| crystal | system | theory | remark | E(solute at its most stable site on either fracture surface) − E(solute on a substitutional site in bulk Mo) [eV] |
|---|---|---|---|---|
| In at a Σ = 5 (001) twist boundary in bcc Mo | area per solute atom of 0.99 nm² | r²SCAN | not checked against measurements | -2.69 |